First-principles data

tetragonal PbTiO3(001) thin film (space group P4mm) with platinum (001) top and bottom electrodes shorted together, 17 cation planes thick, ending in PbO, fcc Pt strained to fit the film, abrupt single-domain model, with Ca in place of all the outermost cations at its top interface, polarized toward the top interface | LDA on r2SCAN+rVV10 geometries (remark: the same calculation in HSE06 missed its lab check; carriers spilled into the film in r2SCAN+rVV10, so barriers and fields reflect a pinned band edge, not the interface) | electron barrier (interface that the polarization points away from): 0.84 eV | electron barrier (interface that the polarization points toward): -0.37 eV | hole barrier (interface that the polarization points away from): 0.71 eV | hole barrier (interface that the polarization points toward): 1.91 eV